crystal  system  theory  remark  Bader charge on the attacked La atom [e]  Bader charge of the leaving oxygen [e]
amorphous La2Si2O7  reaction La-O + HCl → La-Cl + H-O of one molecule with one La-O bond, at one 2.16 Å bond picked for a low product, with the attacked La bonded to 6 O, and the leaving O to 3 La at angles of 127° and 138° to the bond, before the molecule comes  r2SCAN+rVV10  a learned potential made the glass  2.17  -1.31
amorphous La2O3  reaction La-O + H2O → La-OH + H-O of one molecule with one La-O bond, at one 2.34 Å bond picked as typical, with the attacked La bonded to 7 O, and the leaving O to 4 La at angles of 96°, 102° and 102° to the bond, before the molecule comes  r2SCAN+rVV10  a learned potential made the glass  2.07  -1.38